{"compound": "Y₂InGa", "space_group": "P4/mmm", "method": "HSE06", "remark": "doubtful: it relaxed to a cell whose proportions differ from the given one's by over 8%", "formation energy [eV/atom]": -0.63}
{"compound": "Zr₂Ti₂Ge₃", "space_group": "C2/m", "method": "SOGGA11", "remark": "doubtful: it includes the strain energy of another functional's geometry", "formation energy [eV/atom]": -0.59}
{"compound": "Ta4ReWMnV", "space_group": "Pmm2", "method": "PET-OMat-S (machine-learned potential)", "formation energy [eV/atom]": -0.20}
{"compound": "Ti4MnPd3", "space_group": "P4/mmm", "method": "HSE06", "formation energy [eV/atom]": -0.35}
{"compound": "ZrPdCuTl", "space_group": "F-43m", "method": "OFR2", "formation energy [eV/atom]": -0.30}
{"compound": "VCo₄Si₅", "space_group": "P3m1", "method": "r2SCAN", "formation energy [eV/atom]": -0.27}
{"compound": "Bi2SO5", "space_group": "P1", "method": "r2SCAN", "formation energy [eV/atom]": -1.36}
{"compound": "MgZn2SeTe2", "space_group": "P3m1", "method": "r2SCAN", "formation energy [eV/atom]": -0.78}